Computed values

compound & space group & case & measured & theory & result \\
\hline
La₂Ni₃Ge & P6̄m2 & - & - & r2SCAN+SOC & atomic volume 20.1 Å³ per atom \\
B₄CO₄ & I4̄ & - & - & DFT-PBEsol & wavenumber of the lowest-lying optical phonon at the Brillouin zone centre (negative if imaginary) 475.1 1/cm; orientationally averaged electronic relative permittivity εr,∞ 3.822; orientationally averaged refractive index in the long-wavelength limit 1.955; ne − no 0.011 \\
ZnPb3O4 & Pmm2 & - & - & hybrid DFT (HSE06) & effective mass of electrons 0.62 m_0 \\
TaPtCuZn & F-43m & - & - & DFT-PBEsol & wavenumber of the lowest-lying optical phonon at the Brillouin zone centre (negative if imaginary) 117.1 1/cm \\
TiS₂ & Pbca & - & TiS2 (CdI2 type, P-3m1): band gap 0.3 eV (single crystal) & GLLB-SC & computed bandgap energy 0.99 eV \\
Li₂TlAsBr₆ & R3̄ & - & - & DFT-PBEsol & formation energy per atom -1.09 eV/atom \\
YCrO₃ & R3̄c & cell parameters taken from LaCrO₃ & unstrained YCrO3 (Pnma): ordered moment 2.96 μB (for Cr, 4.2 K) & SCAN+rVV10 & largest atomic spin magnetic moment 2.805 Bohr magnetons \\
MoWSi₄ & Cmmm & cell parameters taken from MoWGe₄ & - & DFT-PBEsol & density of electronic states g(E) within roughly 0.2 eV on either side of the Fermi level 0.128 states/eV per atom \\